Calculated properties

compound, space group, system, theory, remark, elastic Debye temperature [K], lab value
NiAg, "P-6m2, hexagonal", -, DFT (LDA), -, 336.9, -
Au2ZnO4, "I4_1/amd, tetragonal", -, DFT-PBEsol, -, 239.7, -
SiSn, "Pmma, orthorhombic", -, PET-OMAD-S (machine-learned potential), -, 260.9, -
BaSrTiSnO6, P42/mmc, -, rigid-ion Morse (force field), -, 533.2, -
SnSi3CGe3, "Cm, monoclinic", -, PET-MAD-S 1.6 (machine-learned potential), -, 428.6, -
AlNbRu2, "P4/mmm, tetragonal", -, DFT-PBE, -, 468.1, -
SnWO5, "Cc, monoclinic", -, DFT-PBEsol, -, 387.3, -
In3GaPSb3, "Pmm2, orthorhombic", -, PET-MAD-S 1.6 (machine-learned potential), -, 222.3, -
hcp Al, "P6_3/mmc, hexagonal", -, DFT-PBEsol, -, 382.0, Al (phase not stated): Debye temperature 428 K (low temperature limit)
wurtzite SiC, -, -, DFT (LDA), -, 1153, "SiC (3C, F-43m): Debye temperature 1200 K"
Ge3Si3N8, "Cc, monoclinic", -, PET-MAD-S 1.6 (machine-learned potential), -, 764.3, -
SnCdS2, "P4/mmm, tetragonal", -, DFT-PBE, -, 275.4, -
In2AlSbAs2, Imm2, -, WC, -, 252.6, -
Al8P3As5, "Amm2, orthorhombic", -, GFN1-xTB (tight binding), -, 371.7, -
inverse spinel MgGa2O4, "Imma, orthorhombic", -, DFT (r2SCAN), -, 667.9, -
orthorhombic InS, -, initial symmetry Pnnm, DFT (r2SCAN), doubtful: it relaxed to a cell whose proportions differ from the given one's by over 8%, 225.1, -
ScInN2, "R-3m, rhombohedral", -, DFT (LDA), -, 608.2, -
In2GaAlS6, "P-6m2, hexagonal", -, PBE+D3(BJ)-ATM, -, 325.9, -
MgHg3Zn2S6, P3m1, -, DFT-PBE, -, 217.6, -
ScB2AlN4, "P-42m, tetragonal", -, DFT-PBE, -, 748.7, -
gamma TiAl, -, -, optB88-vdW, -, 544.7, -
fcc Co, -, -, DFT-PBE, -, 503.7, Debye temperature 410 K (cubic)
YNi3, "Pm-3m, cubic", -, DFT-PBEsol, -, 377.8, -
Ca3VO4, Pm-3m, -, DFT (r2SCAN), -, 680.5, -
CuAu-type InGaP2, -, -, DFT (LDA), -, 357.3, -
Ni3Pd, "P6_3/mmc, hexagonal", -, SevenNet-l3i5 (machine-learned potential), -, 329.9, -
Mg3P2, "P-3m1, trigonal", -, r²SCAN+D3(BJ), -, 472.5, -
ZrTe2, "Pa-3, cubic", -, PBE+D3(BJ), -, 190.6, -
ZrTaC2, "P4/mmm, tetragonal", -, DFT-PBEsol, -, 644.2, -
PtMnSb, "I-4m2, tetragonal", -, SevenNet-l3i5 (machine-learned potential), not the ground state; doubtful, 178.6, -
B1 CrN, -, -, DFT-PBEsol, not the ground state, 644.0, -
KBiO2, "R-3m, rhombohedral", -, PBE+D3(BJ), -, 314.1, -